## germanium disulphide in I-42d, -1% isotropic strain within the (100) plane
MACE-MPA-0 (machine-learned potential) results
ΔE vs. the undeformed cell: 0.922 meV/atom
average in-plane stress (σxx + σyy)/2 (tensile > 0): -0.590 GPa

## LaSO in Cmce, -1.2% isotropic strain within the (010) plane
SCAN results
ΔE vs. the undeformed cell: 3.291 meV/atom
average in-plane stress (σxx + σyy)/2 (tensile > 0): -2.139 GPa

## diantimony trisulfide, two-dimensional structure, uniaxially strained by -1.6% along a shortest lattice vector
DFT (r2SCAN) results
ΔE vs. the undeformed cell: 1.665 meV/atom
σ2D (uniaxial, tensile positive): -0.743 N/m

## α-silver aluminium oxide, uniaxial [1-100] strain of -2.4%, laterally clamped
MACE-MPA-0 (machine-learned potential) results
ΔE vs. the undeformed cell: 6.092 meV/atom
uniaxial normal stress (compression negative): -7.304 GPa

## Sc3Ag3Te2Se4 in C2/m, sheared by +1.12% between the [001] and [010] axes
DFT (r2SCAN) results
ΔE vs. the undeformed cell: 0.110 meV/atom
shear stress: 0.135 GPa

## Ga7AlN4P4 in P3m1, +1.12% shear strain between [0001] and [11-20]
DFT-PBEsol results
ΔE vs. the undeformed cell: 0.302 meV/atom
shear stress: 0.560 GPa

## Cr3WTi2C6 in C2/m, -4.5% uniaxial deformation along [010]
BEEF-vdW results
remark: doubtful
ΔE vs. the undeformed cell: 21.19 meV/atom
uniaxial normal stress (compression negative): -16.87 GPa

## MgZnO2 in P3m1, -1.5% uniaxial strain along [11-20]
rigid-ion Morse (force field) results
ΔE vs. the undeformed cell: 0.779 meV/atom
uniaxial normal stress (compression negative): -1.433 GPa

## Ga2SnTe in I-42d, +1.5% uniaxial strain along [100]
DFT (r2SCAN) results
ΔE vs. the undeformed cell: 0.954 meV/atom
uniaxial normal stress (compression negative): 0.733 GPa

## Cs3KRb2O6 in Imm2, (001)-plane biaxial strain: +2.4%, cell clamped out of plane
SevenNet-l3i5 (machine-learned potential) results
ΔE vs. the undeformed cell: 4.244 meV/atom
average in-plane stress (σxx + σyy)/2 (tensile > 0): 1.060 GPa

## La3AsS3 in P2_1/m, -1.6% uniaxial deformation along [001]
MACE-MPA-0+D3(BJ) (machine-learned potential) results
ΔE vs. the undeformed cell: 1.580 meV/atom
uniaxial normal stress (compression negative): -1.097 GPa

## LiLuNiPb in F-43m, +1.5% biaxial strain in the (001) plane, other dimensions held
MACE-MPA-0+D3(BJ) (machine-learned potential) results
ΔE vs. the undeformed cell: 5.436 meV/atom
average in-plane stress (σxx + σyy)/2 (tensile > 0): 3.315 GPa